Computed values

* ScCu4P2 (P42/mnm): r²SCAN density of states N(E) averaged over approximately EF ± 0.4 eV 0.246 states/eV per atom
* AgNiLaSi₂ (#129): r2SCAN+rVV10 density of states N(E) averaged over approximately EF ± 0.4 eV 0.349 states/eV per atom
* Ag₃MgBa₃ (#2): r²SCAN density of states N(E) averaged over approximately EF ± 0.4 eV 0.677 states/eV per atom
* HfCrAs (P31m), Mo substituting for Cr, 1 in 9: HSE06 density of states N(E) averaged over approximately EF ± 0.4 eV 0.405 states/eV per atom
* A15 SnTa₃, Bi_Sn defect, 25% Bi substitution: TASK density of states N(E) averaged over approximately EF ± 0.4 eV 0.773 states/eV per atom
* Hf3Ti2W (Cmmm): LDA density of states N(E) averaged over approximately EF ± 0.4 eV 1.529 states/eV per atom
* Ca2Ni (Pnma): r²SCAN density of states N(E) averaged over approximately EF ± 0.4 eV 0.782 states/eV per atom
* Y₈GeP₃Te₄ (#166): HSE06 density of states N(E) averaged over approximately EF ± 0.4 eV 0.274 states/eV per atom
* Sc3C2 (P-3m1): LDA density of states N(E) averaged over approximately EF ± 0.4 eV 0.463 states/eV per atom
* MnLaSiN (#129), vanadium replacing Mn, site fraction 1/8: PBEsol density of states N(E) averaged over approximately EF ± 0.4 eV 0.455 states/eV per atom, spin polarisation in the vicinity of the Fermi level 25.20 %, total spin moment ms of the cell 8.589 μB, largest on-site spin moment 1.672 μB
* V4Cr2Mn3 (P-3m1), neutral V-on-Cr antisite, 36-atom cell: PBEsol density of states N(E) averaged over approximately EF ± 0.4 eV 0.718 states/eV per atom
* Pt₂Se₃Te (#10), V_Se× defect (site 3 of 3), 24-atom supercell: rVV10 density of states N(E) averaged over approximately EF ± 0.4 eV 0.374 states/eV per atom
* GaZn₂NiIr₂Zr₃ (#8): rVV10 density of states N(E) averaged over approximately EF ± 0.4 eV 0.645 states/eV per atom
* Nb₁₁ScHf₄C₁₆ (#71): mBEEF density of states N(E) averaged over approximately EF ± 0.4 eV 0.304 states/eV per atom
* Pt₄Ti₃ZrSi₄ (#6), V_Pt× defect (site 3 of 4), 24-atom supercell: rMS-RPBEl density of states N(E) averaged over approximately EF ± 0.4 eV 0.452 states/eV per atom
* Pd₂Ta (#71), Bi_Ta defect, site fraction 1/9: r2SCAN+SOC density of states N(E) averaged over approximately EF ± 0.4 eV 0.579 states/eV per atom